Calculated properties

compound & space group & system & method & result \\
\hline
COTiZn & R3m & +1.5% biaxial strain in the (10-10) plane & GGA-PBE & softest optical mode frequency at q = 0 (negative if unstable) 133.1 cm⁻¹ \\
CoLaZn & Pnma & - & GGA-PBE & volume 19.4 Å3/atom \\